crystal, case, functional, remark, shortest interatomic distance from Mg [Å]
single Mg interstitial in bond-switching amorphous SiO2 of ordinary density, "charge +2, mean over cells' lowest sites", r2SCAN meta-GGA, this method missed its lab check; the glass is a bond-switching model, 2.03